an O vacancy holding two H in amorphous InGaZnO4 by DFT (r2SCAN) (remark: a learned potential made the glass; not checked against measurements; the RPA puts such levels lower in energy; some of its traps are shallow in r2SCAN, and may ionise in a larger cell) => standard deviation of the ε(+2/0) transition level across defect sites 0.22 eV, standard deviation of the (+2/0) charge transition level over sites, after any downhill hop in each charge state 0.28 eV
reaction MoO2(acac)* → MoO(acac)* + O* on Mo(110), acac: acetylacetonate by r2SCAN+rVV10//rev-vdW-DF2 (remark: the same calculation in rev-vdW-DF2 missed its lab check; the barrier may be too low, as DFT didn't follow the whole path) => activation energy from the adsorbed reactant 0.30 eV
α-cristobalite SiO2(101) with 4.9 single silanols per nm², etch step (*O)3Si(SH) + H2O(g) → (*O)2Si(OH)(SH) + *OH (H2O breaking the Si-O back bond), 1.63 nm² cell by RPBE//r2SCAN+rVV10 (remark: not checked against measurements) => reactant adsorption energy (negative if bound) -0.30 eV, energy of reaction (infinitely separated reactants to product) 1.65 eV, reaction energy from separated reactants to product at the most favorable site found 0.27 eV
antipolar Pbca phase of HfO2, clamped to the polar phase's (101) plane at 0% biaxial strain, in its own lowest orientation by HSE06 on r2SCAN+rVV10 geometries (remark: not checked against measurements) => highest occupied level relative to that of the polar Pca2_1 film, aligned at the anions -0.11 eV, anion-aligned conduction band edge, with the polar Pca21 film's conduction band edge as zero -0.21 eV
vapor-phase conversion of Ru(CO)3 into RuHCl(CO)3 via HCl oxidative addition by ωB97X-D3(BJ) => net atomic charge of Ru in the product from Hirshfeld population analysis 0.27 e
clean Ru(0001) surface, bis(ethylcyclopentadienyl)ruthenium adsorbed on a full inhibitor layer of CF3COOH (bound by CF3COOH → C2O2F3* + ½ H2; 6.3 per nm²), 1.57 nm² cell by transition-state theory on rev-vdW-DF2//r2SCAN+rVV10 (remark: not checked against measurements; with estimated vibrations) => Arrhenius activation energy for molecular desorption (250 °C) 0.62 eV, log10 of the molecular desorption rate constant in s⁻¹ at 150 °C 10.9, log10 of the molecular desorption rate constant in s⁻¹ at 250 °C 12.3
dissociative ionization of gaseous BCl2(OH) to BCl2⁺ + OH + 2e⁻ by electron impact by r2SCAN-D4//ωB97X-D3(BJ) (remark: not checked against measurements) => thermochemical threshold Eth(0 K) 13.51 eV
Si(100)-(2×1) surface with every surface dimer terminated by one H per atom, etch step (*Si)2(*SiH)SiH + HF(g) + NH3(g) → (*Si)2(*SiH)SiF + H2(g) + NH3(g) (HF replacing H, with NH3 as the proton's relay), 1.18 nm² cell by r2SCAN+rVV10 (remark: the saddle covers only a later part of the step) => ZPE correction to the activation energy from the adsorbed state -0.07 eV, ZPE correction to the transition-state energy (vs. separated reactants) 0.09 eV
gas-phase dissociative electron attachment e⁻ + SiF3(acac) → SiF2(acac) + F⁻, acac: acetylacetonato by PBE0-D3(BJ)//ωB97X-D3(BJ) (remark: not checked against measurements) => thermochemical threshold Eth(0 K) 1.65 eV